Crystal & Space group & System & Functional & Remark & Result \\
\hline
bare NiAl(110) & - & ordered monolayer of the sulfonic acid C18H38O3S (R-SO3H → RSO3* + ½ H2, R = octadecyl), 4.33 molecules per nm², 1 per cell & optB88-vdW on rev-vdW-DF2 geometries & not checked against measurements & average reaction energy per adsorbate (uncoated surface and gas as reference, negative = favourable) -4.08 eV \\
Y-doped cubic SrTiO$_{3}$ (Pm-3m) with 3.7% of the Sr sites substituted (6.2×10²⁰ cm⁻³) & - & periodically doped with neutral impurities, r2SCAN cell parameters from before doping, excluding SOC & LAK on r2SCAN geometries & not checked against measurements; forms that distort the whole host were lower & band velocity at the Fermi surface normalized to the undoped band's (corrected for the dopant array's band folding) 0.98; spectral weight retained by the unfolded band at E$_{F}$ 99 %; Y character of the band at the Fermi surface 0.2 %; fraction of the band on the replaced host atom prior to doping, at the Fermi surface 0.1 % \\
migration of the H atom deeper into Ru at its (10-10) surface & - & most weakly bound H of a 10.1 atoms/nm² adlayer (7 per cell), others left on the surface, from its most stable surface site to the most stable site up to 2.15 Å deep, no tunneling & RPBE + harmonic transition-state theory on rescaled rev-vdW-DF2 geometries and vibrations & not checked against measurements & base-10 logarithm of the rate constant in s⁻¹ at 200 °C 2.2; base-10 logarithm of the rate constant in s⁻¹ at 300 °C 4.1; base-10 logarithm of the rate constant in s⁻¹ at 400 °C 5.4 \\
CH$_{3}$OH adsorbate on Rh(111) precovered with acetylacetonate (acac) at an areal density of 1.3 nm⁻² & - & 1.57 nm² cell, acac: acetylacetonate & r2SCAN+rVV10//rev-vdW-DF2 & the same calculation in rev-vdW-DF2 missed its lab check on clean surfaces; the slab's lower magnetic state isn't used & adsorption energy, with more negative values meaning stronger binding -1.01 eV \\
outward B diffusion at the Ni-terminated (100) surface of δ-Ni$_{2}$Si & - & b < a < c setting, B coverage 1.9 nm⁻², lowest-energy site ≤ 2.15 Å deep → lowest-energy surface site & rev-vdW-DF2 + harmonic transition-state theory & not checked against measurements & base-10 logarithm of the rate constant in s⁻¹ at 200 °C -0.6; base-10 logarithm of the rate constant in s⁻¹ at 300 °C 1.8; base-10 logarithm of the rate constant in s⁻¹ at 400 °C 3.4 \\
unpassivated diamond (100) 2×1 with symmetric dimers & - & Si atom (in C4H12NSi; bonded to N and 2 C, and to C of the surface) of reacted SiMe3(NMe2) (split into C4H12NSi (on C) and CH3 (on C)), 0.99 nm⁻² coverage & HSE06 ΔSCF on r2SCAN+rVV10 geometries & its lab check passed, but had no case like this; other products may be lower & E$_{B}$(Si 2p3/2) (adsorbate-free surface E$_{vac}$ = 0, calibrated to one experimental line) 106.36 eV \\
amorphous oxide with a metal composition of In:Ga:Zn = 1:3:6 & - & O atom (bonded to 4 Zn; 3.05 Å from the defect) at interstitial H (charge -1; as a hydroxyl; nearest metals Ga at 2.3 Å, Zn at 2.3 Å, Zn at 2.6 Å, Zn at 2.7 Å and Zn at 2.8 Å) & LAK on r2SCAN geometries & such values missed their lab check; a learned potential made the glass; metals trap two of the electrons, and in HSE06 such forms are almost never as stable as charge +1 & oxygen-17 quadrupolar coupling C_Q -2.10 MHz \\
ordered Hf$_{0.5}$Zr$_{0.5}$O$_{2}$ & Pc & substitutional gallium on the hafnium site paired with an oxygen vacancy, polar orthorhombic phase, Hf and Zr in alternate (001) planes, charge -2, spin 1/2, on the O site with 2 Hf and 1 Zr at a mean 2.11 Å, about C1 symmetry, nucleus: O with 2 Hf at 2.11 to 2.25 Å and 2 Zr at 2.16 to 2.20 Å, 2.2 Å from the atom with the most spin & DFT-HSE06 & - & p-orbital spin population in the atom's PAW sphere 0.019 electrons \\
C-type scandium(III) oxide & - & substitutional nitrogen on the oxygen site paired with substitutional zirconium on the scandium site, q = 0, 6-fold coordinated Sc site, host Sc–O bond lengths 2.08–2.16 Å & DFT-r2SCAN & - & ⟨q$_{Bader}$⟩ over 2 O atoms at 2.3 Å from the defect centre -1.38 e; net Bader charge of one oxygen atom located 2.5 Å from the centre of the defect -1.38 e; ⟨q$_{Bader}$⟩ over 2 Sc atoms at 2.5 Å from the defect centre 2.04 e; net Bader charge of one oxygen atom located 2.6 Å from the centre of the defect -1.39 e; net Bader charge of one scandium atom located 2.8 Å from the centre of the defect 2.04 e; net Bader charge of one oxygen atom located 3.0 Å from the centre of the defect -1.39 e \\
lone Pd adatom at a square-microfaceted A step on Ag(111) & - & - & transition-state theory on PBEsol with r2SCAN+rVV10's prefactor & the same calculation in r2SCAN+rVV10 missed its lab check on barriers; only a scale, as the barrier is under 3 kT & hop frequency per pathway on the terrace at 25 °C 1.3e+11 s⁻¹; hop frequency per pathway on the terrace at 100 °C 2.2e+11 s⁻¹; hop frequency per pathway on the terrace at 250 °C 4.1e+11 s⁻¹; hop frequency per pathway on the terrace at 400 °C 5.9e+11 s⁻¹ \\
a-GaZnO (Ga:Zn = 1:1) & - & Zn atom (bonded to 4 O; to 5 O without the defect; 2.61 Å from the defect) at an O vacancy (charge +2; the missing O was bonded to 2 Ga and 2 Zn; nearest metals Ga at 1.8 Å, Ga at 2.0 Å, Zn at 2.1 Å, Zn at 2.6 Å and Zn at 3.4 Å) & DFT-r2SCAN & such values missed their lab check; a learned potential made the glass & C_Q (e²qQ/h) of ⁶⁷Zn 22.2 MHz; electric field gradient asymmetry parameter 0.44 \\
O_i near the a-La$_{2}$O$_{3}$/a-SiO$_{2}$ interface & - & within amorphous La$_{2}$O$_{3}$, 1.8 Å off interface 1, attached to 4 La in charge state q = +2, to 4 La in charge state q = -2 & DFT-HSE06 & one site in one model; the defect moves or rebonds away from this site; not converged with the cell's size; its depth differs with its charge; this method missed its lab check & +2/0 trap level above the valence band edge of amorphous La$_{2}$O$_{3}$ 1.34 eV; E$_{c}$ − E(+2/0), amorphous La$_{2}$O$_{3}$ 3.39 eV; +2/0 trap level above the valence band edge of amorphous SiO$_{2}$ 3.42 eV; E$_{c}$ − E(+2/0), amorphous SiO$_{2}$ 4.05 eV \\
near-interfacial V_N (F added) in Si$_{2}$N$_{2}$O/Si(001) & - & z = 0.2 Å into Si, with z = 0 at interface 1 & DFT-HSE06 & one site in one model; the defect moves or rebonds away from this site; not checked against measurements & E$_{b}$ (>0 bound) vs. interstitial F at 3.3 Å in a-Si$_{2}$N$_{2}$O, E$_{F}$ = E$_{VBM}$(Si) 2.32 eV; binding energy of F referenced to interstitial F (3.3 Å into the amorphous Si$_{2}$N$_{2}$O), Fermi energy at mid-gap of Si, positive = bound 2.22 eV \\
monoclinic HfO2 & P21/c & Bi on Hf's site, charge 0, spin 1/2, about C1 symmetry, nucleus: Hf with 7 O at 2.03 to 2.24 Å, 3.93 Å from the atom with the most spin & DFT-HSE06 & this charge is never the stable one; the isotropic part lacks core polarization & isotropic hyperfine coupling constant of ¹⁷⁷Hf 5.27 MHz; ¹⁷⁷Hf dipolar HFC A$_{dip}$ (A∥ = A$_{iso}$ + 2A_dip) 1.14 MHz \\
gaseous Re(OH)3 & - & name: trihydroxorhenium & G0W0@ωB97X-D3(BJ)//ωB97X-D3(BJ) & not checked against measurements & binding energy of occupied level 1 counted down from the HOMO, degenerate levels counted once 7.2 eV; binding energy of occupied level 2 counted down from the HOMO, degenerate levels counted once 8.3 eV; binding energy of occupied level 3 counted down from the HOMO, degenerate levels counted once 8.4 eV; binding energy of occupied level 4 counted down from the HOMO, degenerate levels counted once 12.2 eV; binding energy of occupied level 5 counted down from the HOMO, degenerate levels counted once 12.6 eV; binding energy of occupied level 6 counted down from the HOMO, degenerate levels counted once 13.6 eV \\
Ta2AlC & P63/mmc & Sc migration by the vacancy mechanism, starting from Sc on Al's site and a vacancy of Al, whose lowest pair has Sc moved to Ta's site & DFT-r2SCAN & - & m_Sc at the TS 0 Bohr magnetons; saddle-point relaxation volume 7.1 Å³; shortest Sc-Ta interatomic distance at the saddle point 2.67 Å; shortest Sc-Al interatomic distance at the saddle point 2.68 Å \\
a-GaZnO (Ga:Zn = 1:5) & - & O atom (bonded to 2 Ga and 1 Zn; 3.24 Å from the defect) at an O vacancy (charge +2; the missing O was bonded to 4 Zn; nearest metals Zn at 1.6 Å, Zn at 1.9 Å, Zn at 2.2 Å, Zn at 2.5 Å and Zn at 3.1 Å) & HSE06 on r2SCAN geometries & such values missed their lab check; a learned potential made the glass; includes a lasting rearrangement of the glass; the sign means little, as η is near 1 & oxygen-17 quadrupolar coupling C_Q 3.45 MHz \\
clean (110) surface of tantalum & - & surface Ta atom (bonded to 10 Ta, and to B and Cl of the adsorbate; 0.1 Å above the adsorbate-free surface's top heavy atom; Ta-Ta 2.77 to 3.39 Å, Ta-adsorbate B 2.23 Å, Ta-adsorbate Cl 2.54 Å) beside reacted BCl3 (split into BCl (on Ta) and 2 × Cl (on Ta)), 0.81 nm⁻² coverage & r2SCAN on r2SCAN+rVV10 geometries & other products may be lower & Bader atomic charge q(Ta) in the electronic ground state 0.34 e; final-state partial charge on Ta from Bader analysis, including the charge of the core hole -0.38 e \\
reactant complex of the gas-phase ligand exchange Ti(N(CH3)2)3Cp + Al(CH3)3 → Ti(N(CH3)2)2(CH3)Cp + Al(N(CH3)2)(CH3)2 & - & multiplicity = 1 & ωB97X-D3(BJ) & - & Al-N bond distance (bond that forms during the reaction) 2.05 Å; Mayer bond order of the new Al–N bond made by the reaction 0.44 \\
second activated complex formed when an aqueous NH$_{2}$O⁻ ion cleaves the germanium–silicon bond of the SiGe model compound Ge(OH)$_{3}$-SiH$_{3}$ & - & 3 further explicit waters, etchant at 1 mol/L, associative path; at this point: Ge-Si breaks & B3LYP-D4/C-PCM & - & r(Ge–Si_leaving) 3.452 Å; abs(ν$_{imag}$) 98 cm⁻¹ \\
P adsorbed on Si-terminated ZrSi$_{2}$(021) & - & c < a < b axes, P loading 1.6 atoms/nm², energetically preferred site & BEEF-vdW on rescaled rev-vdW-DF2 geometries & the same calculation in rev-vdW-DF2 missed its lab check on pure metals & P adsorbate formation energy relative to PH$_{3}$(g) less 3/2 H$_{2}$(g) (negative means exothermic) -1.40 eV \\
bare Ir(111) & - & surface Ir atom (bonded to H and 9 Ir; level with the adsorbate-free surface's top heavy atom; one of 2 alike) beside the adsorbed product of the step C5H5* → C5H4* + H* (earlier: Cp is adsorbed alone), coverage 0.98 per nm² & r2SCAN+rVV10 & the product may have lower forms & d_Ir-H 1.93 Å; shortest Ir–Ir bond length 2.64 Å; longest Ir–Ir bond length 2.85 Å \\
Ge & Fd-3m & ordered alloy with As on 1 of 16 Ge sites, neutral Ge15As cell of symmetry F-43m, in tension along [111], other stresses relaxed & DFT-r2SCAN & - & true stress at 15% elongation 11.9 GPa; true stress at 17.5% elongation 12.4 GPa; true stress at 20% elongation 12.4 GPa; true stress at 22.5% elongation 9.88 GPa \\
α-aluminium oxide & R-3c & nickel interstitial, charge +2, spin 1, about S6 symmetry, nucleus: Al with 6 O at 1.81 to 2.08 Å, 2.83 Å from the atom with the most spin, mean of 6 alike & r2SCAN on HSE06 geometries & the isotropic part lacks core polarization & ²⁷Al isotropic hyperfine coupling constant -1.13 MHz; ²⁷Al anisotropic hyperfine constant b (A∥ = a + 2b) 0.75 MHz \\